DFT results

intermetallic CoAg2Cu (Pmm2, No. 25) | HSEsol (remark: doubtful: the cells may be in different spin or electronic states, so their differences needn't come from the stated change) | DOS within ~0.4 eV of EF: 0.293 states/eV per atom | near-EF spin polarization: -21.19 %
Ba2CaAu (P4/mmm), neutral Au vacancy, 32-atom cell | HSE06 | DOS within ~0.4 eV of EF: 0.910 states/eV per atom